Computed values

| Formula | Symmetry | Functional | Result | lab value |
|---|---|---|---|---|
| bismuth diselenide (BiSe2) | P-3m1 | PBEsol | density 7.82 g/cc; energy relative to competing phases 137 meV per atom; density of states at the Fermi energy 0.59 per eV per atom | - |
| Mg2PtO4 | P4122 | r²SCAN | density 6.60 g/cc; energy relative to competing phases -30 meV per atom; cohesive energy Ec 4.94 eV/atom | - |
| Ac2Si2Se7 | P2_1/c | r²SCAN | density 5.30 g/cc; energy relative to competing phases 29 meV per atom; cohesive energy Ec 4.46 eV/atom | - |
| WSi2O7 | Pmma | r²SCAN | density 3.75 g/cc; energy relative to competing phases 45 meV per atom; cohesive energy Ec 6.41 eV/atom | - |
| monoclinic divanadium trioxide | - | r2SCAN+U | density 4.91 g/cc; energy relative to competing phases -47 meV per atom | V2O3 (R-3c): density = 4.84 g/cm³ |
| Ca18Mg5PtO24 | P1 | PBE0 | density 3.80 g/cc; energy relative to competing phases 87 meV per atom | - |
| Ca2P2O7·H2O | P2_1/c | r²SCAN | density 2.78 g/cc; energy relative to competing phases 22 meV per atom; cohesive energy Ec 5.31 eV/atom | CaHPO4 (triclinic, P-1): density = 2.92 g/cm³ |
| Sc4InSe6 | Cmcm | r²SCAN | density 4.94 g/cc; energy relative to competing phases 114 meV per atom; cohesive energy Ec 4.74 eV/atom; density of states at the Fermi energy 0.28 per eV per atom | - |
| Se8S | C2 | r2SCAN+rVV10 | density 4.61 g/cc; energy relative to competing phases 12 meV per atom; cohesive energy Ec 2.73 eV/atom | - |
| ScTaBC | Cmcm | r²SCAN | density 8.50 g/cc; energy relative to competing phases 110 meV per atom; cohesive energy Ec 7.17 eV/atom; density of states at the Fermi energy 0.46 per eV per atom | - |
| Zr6TaIn3C6Bi2 | P-3m1 | r2SCAN+rVV10 | density 8.16 g/cc; energy relative to competing phases 34 meV per atom; cohesive energy Ec 6.48 eV/atom; density of states at the Fermi energy 0.29 per eV per atom | - |
| LiHgAl3Si3O12 | P-1 | r²SCAN | density 4.54 g/cc; energy relative to competing phases 45 meV per atom; cohesive energy Ec 5.84 eV/atom | - |
| SmPtGe | I4_1md | PBEsol | density 10.97 g/cc; density of states at the Fermi energy 0.64 per eV per atom | - |
| Ca2Hg3CdO6 | C2/m | r²SCAN | density 7.27 g/cc; energy relative to competing phases 3 meV per atom; cohesive energy Ec 3.53 eV/atom | - |
| Li4Mg2GeSi3Te4S8 | P1 | r²SCAN | density 3.08 g/cc; cohesive energy Ec 3.65 eV/atom | - |
| CrB-type scandium monosilicide | Cmcm | r²SCAN | density 3.35 g/cc; energy relative to competing phases -78 meV per atom; cohesive energy Ec 5.22 eV/atom; density of states at the Fermi energy 0.49 per eV per atom | density = 3.36 g/cm³ (CrB type) |